Computed values

compound & space group & system & theory & mean distance to the nearest neighbour [Å] & mean distance from the Nb site to its 3 nearest neighbours [Å] \\
\hline
Hf2NbN2 & R3m & on the lattice of Hf2ZrN2 & DFT-PBE & 2.281 & 2.258 \\